Calculated properties

Ba6SnGeO2 [Fm-3m]
functional: GGA-PBEsol
incompressibility: 42 GPa

HfGaAl [Pmma]
functional: HSE06
calculated energy gap: 0.00 eV

B2PAs [I-42d], -3% uniaxial strain along [110]
functional: PET-MAD-S 1.6 (machine-learned potential)
E$_{strained}$ − E$_{unstrained}$: 12.11 meV per atom
axial stress under uniaxial loading (tensile positive): -10.50 GPa

Mo$_2$CuAl [I4/mmm]
functional: SCAN
calculated energy gap: 0.00 eV